Computed values

r2SCAN on r2SCAN+rVV10 geometries run on bare (111)-oriented copper surface, C atom (bonded to 2 H, N and C; one of 2 alike) of intact adsorbed trimethyl(pyrrolidino)silane, adsorbate coverage of 0.67 per nm² finished: Q_Bader of C (ground state) = 0.26 e, QTAIM charge of C in the presence of the core hole, including the hole's charge = -0.77 e, increase in the adsorbate's Bader electron population with the core hole (an overestimate of the charge transfer) = 0.34, range of initial-state C 1s core-level shifts among like atoms (max − min) = 0.05 eV